According to r2SCAN, Ta2Ni9Al (space group P4/mmm) has an interband imaginary permittivity ε″ at 0.5 eV of 18, an interband imaginary permittivity ε″ at 0.75 eV of 27, an interband imaginary permittivity ε″ at 1 eV of 38, an interband imaginary permittivity ε″ at 1.25 eV of 40, an interband imaginary permittivity ε″ at 1.5 eV of 55 and an interband imaginary permittivity ε″ at 2 eV of 33.